Pd4Cu3Ga2, thin (10-10)-oriented layer, about 7 Å thick (on the ordered crystal's own axes), with Mn for the outermost Cu by HSE06 -> density of states within about 0.2 eV of the Fermi level 0.298 states/eV per atom, largest spin moment on one atom 4.468 μB